La2Rh3Ga9 in Cmcm
functional: DFT (r2SCAN)
formation energy from the elements: -0.75 eV per atom

magnesium gallate in Fd-3m, cubic, temperature: 300
functional: Boltzmann equation in PET-MAD, on a structure that the potential relaxed and DFT didn't
off-diagonal share of the lattice thermal conductivity at room temperature in an MLIP-based BTE calculation: 4.48 %
four-phonon scattering fraction for heat-carrying phonons at room temperature (BTE, MLIP): 2.9 %
phonon mean free path at 50% cumulative lattice thermal conductivity at room temperature (BTE, machine-learning potential): 102.2 nm
300 K lattice thermal conductivity (LTC) along a from the Peierls–Boltzmann equation using a machine-learned potential: 20.77 W/(m·K)
κph,b (300 K, MLIP + BTE): 20.77 W/(m·K)
lattice thermal conductivity κL in the c direction at room temperature from the phonon BTE with a machine learning interatomic potential: 20.77 W/(m·K)
experimental value: thermal conductivity = 16.26 W/(m K) (spinel, single crystal, 298 K)